Task: estimate the HSE06 result for the Nb–C complex (NbHf–CO) in monoclinic hafnium oxide (P2_1/c) (remark: C_O–Nb_Hf(+5) may not be converged).
Answer: defect magnetic moment μ in the q = +5 state 0 μ_B